formula & space group & system & theory & remark & result \\
\hline
SiO$_2$(101) (α-cristobalite, 4.9 single silanols/nm²) & - & band of the skeletal bend at C bonded to Mo and O (mixed with the skeletal bend at Mo bonded to five C and O; the 2nd highest in wavenumber of 4 such; 3 modes per cell) at the reacting site after the step Mo(CO)6 → Mo(CO)5* + CO, 1.6 nm² per periodic cell & r2SCAN+rVV10 & the product may have lower forms & share of the assigned vibration in the band 62 % \\
the gas-phase protolysis Ru(EtCp)(dmpd) + HCOOH → Ru(EtCp)(HCOO) + Hdmpd & - & Hdmpd: 2,4-dimethyl-1,3-pentadiene, dmpd: 2,4-dimethylpentadienyl & ωB97X-D3(BJ) & - & length of the newly formed Ru–O bond in the first product 2.17 angstrom; Mayer bond index for the Ru-O bond formed in the first product 0.77; Hirshfeld atomic charge of ruthenium in product 1 0.37 e; interatomic distance R(H-C) of the newly created bond in the second product 1.10 angstrom; Mayer bond order of the new H-C bond in the second product 0.96 \\
bare a-Al$_2$O$_3$ & - & reaction [C4H12NSi]* + MoCl5 → Cl* + [C4H12NSi]MoCl4* at a full inhibitor layer of (dimethylamino)trimethylsilane (bound by SiMe3(NMe2) → SiC4H12N* + CH3*; 0.9 per nm²), surface cell area 1.11 nm², p = 10 Pa & transition-state theory on optB88-vdW//r2SCAN+rVV10 & not checked against measurements; from a constrained structure, not a true saddle; in the adsorbed product the ligand only bridges to the surface; one patch of a glass that a learned potential made; the product can fall back, so it assumes a further step that takes 1 s; the true top may be higher; with estimated vibrations & base-10 logarithm of the per-site net rate in s⁻¹ at 250 °C, assuming no competing reactions -11.8; base-10 logarithm of the per-site net rate in s⁻¹ at 400 °C, assuming no competing reactions -11.9; base-10 logarithm of the per-site net rate in s⁻¹ at 550 °C, assuming no competing reactions -12.3 \\
KZrS$_2$ & R$\bar{3}$m & r2SCAN-relaxed structure & r2SCAN with spin–orbit coupling + Boltzmann transport with a constant mean free path & the same calculation in r2SCAN missed its lab check; the lattice has imaginary phonons at 295 K in one or more functionals; so anisotropic that a polycrystal's value can lie far from the mean & n$_H$(295 K) from the magnitude of the mean Hall coefficient 1.77 ×10²² cm⁻³; Hall mobility per nanometre of carrier mean free path (T = 295 K) 1.76 cm²/Vs \\
Ba-substituted polar orthorhombic HfO$_2$ with Ba on 9.38% of cation sites and 4.69% of the O sites vacant to compensate it & - & fully relaxed, one Hf$_{29}$Ba$_3$O$_{61}$ special quasirandom structure (SQS), single-domain, x_1 along the long axis and x_3 along P, with P referenced to fluorite & r2SCAN & not checked against measurements; a more distorted form of the stress-free polar phase is lower & piezoelectric strain constant d$_{33}$ -3.4 pm/V; piezoelectric strain constant d$_{31}$ -5.2 pm/V; piezoelectric strain constant d$_{32}$ -3.6 pm/V; piezoelectric strain constant d$_{15}$ -5.2 pm/V; piezoelectric strain constant d$_{24}$ 3.5 pm/V; effective piezoelectric coefficient d33,f of a clamped film along c -5.92 pm/V \\
surface reaction CH$_3$CH(ad) → CH$_3$(ad) + CH(ad) on Si-terminated TiSi$_2$(021) (C49 phase, axis order a < c < b) & - & - & rev-vdW-DF2 & not checked against measurements & ΔE of reaction with adsorbates at infinite separation -0.86 eV \\
polar orthorhombic (Pca21) ZrO2 with Ce on 6.25% of the cation sites & - & (001) film at 0% biaxial strain, one quasi-random Zr30Ce2O64 cell, single domain, axis 1 the long one and 3 along the polarization as counted from fluorite & r2SCAN+rVV10 & - & frozen-ion piezoelectric constant e33 0.66 C/m2; internal-strain term of e33 -2.43 C/m2; elastic stiffness coefficient C33, clamped-ion contribution 417 GPa \\
one Ca atom on a free-standing pristine HfS$_2$ monolayer with the octahedral 1T structure & - & adatom binding site, substrate supercell of 48 atoms & r2SCAN+rVV10 & the spin state depends on the k-mesh & HOMO energy relative to the vacuum level on the atom's side -3.97 eV; lowest unoccupied eigenvalue aligned to the electrostatic vacuum potential on the atom's side -3.88 eV \\
amorphous InGaZnO_x (In/Ga/Zn molar ratio 2/1/3) & - & O vacancy holding one H (charge 0; as H on metal; the missing O was bonded to 1 In and 3 Zn; nearest metals Zn at 1.9 Å, Zn at 2.2 Å, In at 2.2 Å, Zn at 2.4 Å and Zn at 3.2 Å) & LAK on r2SCAN geometries & not checked against measurements; a learned potential made the glass; it may ionize in a larger cell; this form is never the stable one in HSE06 & In, Ga and H hyperfine-induced ESR width (SD of the full spectrum about its centre) 67.2 mT; root-mean-square width of the entire electron spin resonance spectrum arising from indium, gallium and hydrogen hyperfine interactions (neglecting the nucleus that broadens it most) 17.8 mT; spin participation number divided by the number of atoms in the cell (N ≈ 160) 0.048 \\
amorphous phosphosilicate with a 1:8 phosphorus-to-silicon atom ratio (represented by Si$_{32}$P$_4$O$_{74}$) & - & one NO molecule, deepest energy well in a single cell, centered 2.89 Å from the closest atom of the undisturbed matrix, with a closest contact of 2.70 Å between N and O & r2SCAN+rVV10 & not checked against measurements; the glass is a bond-switching model; the search can miss sites where the gas takes an electron or reacts & binding energy of the dissolved species in the host (free gas as zero, negative if bound) -0.35 eV; ZPE correction to the solution energy 0.04 eV \\
otherwise hydrogen-terminated Si(110) surface & - & reaction SiH3CH3(g) → SiH2CH3* + H* (dissociative adsorption) at two bonded surface atoms (bare Si and bare Si), in-plane supercell area 1.25 nm² & transition-state theory on HSE06-D3(BJ)//r2SCAN+rVV10 & r2SCAN+rVV10 missed its lab check on barriers & log rate (base 10, s⁻¹ per free site) with the gas at 1 Torr as the initial state, at 400 °C 2.6; log rate (base 10, s⁻¹ per free site) with the gas at 1 Torr as the initial state, at 600 °C 2.4; log rate (base 10, s⁻¹ per free site) with the gas at 1 Torr as the initial state, at 800 °C 2.3; log rate (base 10, s⁻¹ per free site) with the gas at 1 Torr as the initial state, at 1000 °C 2.3; log10(k/s⁻¹) from the adsorbed state at 400 °C 9.5; log10(k/s⁻¹) from the adsorbed state at 600 °C 10.1 \\
Gd-doped tetragonal (P42/nmc) HfO$_2$ with Gd on 6.25% of cation sites and compensating vacancies on 1.56% of O sites & - & in-plane cell vectors of the polar phase's (001) plane scaled by +1% biaxial strain, own orientation of lowest energy, one special quasi-random Hf$_{30}$Gd$_2$O$_{63}$ cell & r2SCAN+rVV10 & not checked against measurements; the tetragonal cell is distorted, and is tetragonal only on average & average high-frequency dielectric constant ε$_∞$ 4.49 \\
wurtzite-type AlN containing Ge at 12.5% of cation sites and charge-balancing cation vacancies at 4.17% of cation sites & - & σ = 0, single SQS configuration, Al$_{40}$Ge$_6$N$_{48}$ & HSE06 on r2SCAN+rVV10 geometries & this method missed its lab check & calculated band gap (counting any defect levels) 3.64 eV \\
Cu(111)/Ta(110)/Cu(111) heterostructure (fcc/bcc/fcc, 4 atomic planes of Ta) & - & bottom-to-top order, 14:10:14 commensurate interface supercell (surface cells per layer), max. strain 2.1%, layer-to-layer twist of close-packed rows 9°, then 9°, top electrode twinned with respect to the bottom one & r2SCAN & an idealized interface & interlayer spacing at the bottom Cu/Ta interface 2.32 angstrom; shortest Cu–Ta bond length between the bottom Cu and the Ta film 2.52 angstrom \\
the gas-phase reaction AsH2(hmds) → AsH2 + hmds & - & hmds: bis(trimethylsilyl)amido & ωB97M(2)//PBE0-D3(BJ) & not checked against measurements & reaction enthalpy for bond cleavage at 298 K 296.3 kJ/mol \\
SiGe (F-43m) with In on 3.7% of the Ge sites (8.7×10²⁰ cm⁻³) & - & ordered alloy, periodic array of neutral dopants, at the undoped r2SCAN lattice, no spin-orbit coupling & r2SCAN & not checked against measurements & calculated host E$_g$ without dopants 0.774 eV \\
reaction Ru(EtCp)2(g) + 14 (CH3)2NNH2(g) → Ru(s) + 14 CH3NCH2(g) + 14 HCN(g) + 23 H2(g) & - & - & ωB97M-V with measured sublimation enthalpies & this method missed its lab check & enthalpy of reaction at 298 K 20.31 eV \\
a single Re adatom on W(211) & - & - & PBEsol & the same calculation in r2SCAN+rVV10 missed its lab check on metal adatoms & E$_b$ of the adatom relative to the free atom (negative = bound) -7.963 eV \\
CH$_3$C(C)C adsorbate on Ni(111) & - & - & rev-vdW-DF2 & - & net Bader charge of the adsorbate -0.76 e; ΔΦ upon adsorption (1 adsorbate per 0.85 nm²) -0.54 eV; top harmonic vibrational frequency of the adsorbed species 3029 cm⁻¹ \\
a-InGaZnO$_4$ obtained at a quenching rate of 3 K ps⁻¹ & - & O atom (bonded to 1 Ga and 2 Zn; 3.74 Å from the defect) at interstitial H (charge +1; as a hydroxyl; nearest metals Ga at 2.5 Å, Zn at 2.7 Å, Zn at 2.7 Å, In at 2.8 Å and Zn at 2.8 Å) & HSE06 on r2SCAN geometries & such values missed their lab check; a learned potential made the glass & nuclear quadrupole coupling constant C_Q of ¹⁷O 3.93 MHz \\
gaseous TiCl3(NHtBu)⁻ & - & doublet, anion of: (tert-butylamido)trichlorotitanium & ωB97X-D3(BJ) & - & stockholder (Hirshfeld) charge on Ti 0.29 e; partial charge per Cl atom (Hirshfeld) -0.34 e; Hirshfeld charge on the tert-butylamido ligand -0.26 e; Hirshfeld ρ$_s$(Ti) 0.90; Hirshfeld N$_α$ − N$_β$ for each Cl atom 0.02; Hirshfeld spin population on the tert-butylamido ligand 0.03 \\
interfacial O in the Ru(0001)/Ti-TiN(111) coincidence interface (Ti-terminated TiN) & - & solute coverage 1 atom per 1.01 nm², 16:13 coincidence cell, 13.9° rotation, TiN strained 0.3% and 0.3% & RPBE & the same calculation in r2SCAN missed its lab check; an idealized interface, with no sites tried inside the TiN; the conductor would break within itself first & Rice-Wang embrittlement energy per solute atom, signed negative for embrittlers and positive for cohesion enhancers, solute ending up on the TiN fracture surface -3.20 eV \\
Si0.5Ge0.5(100)-(2×1), with one H on each dimer atom & - & reaction Si-H* + GeH4 → Si-GeH3* + H2, 1.22 nm² cell & rev-vdW-DF2//r2SCAN+rVV10 & not checked against measurements; one random arrangement of the alloy; other bonds change too & ΔE, separated reactants → adsorbed products -0.37 eV; reaction energy including product desorption, relative to the separated reactants -0.34 eV; reaction energy for desorption of the gaseous product 0.03 eV \\
Ruddlesden-Popper phase Sr$_5$Ti$_4$O$_{13}$ & - & (001) film clamped to the lattice of SrVO3, space group Ccce & r2SCAN+rVV10 & not checked against measurements & Ti effective coordination number 5.9; largest titanium shift from the ideal position 0.05 angstrom; largest oxygen shift from the ideal position 0.24 angstrom \\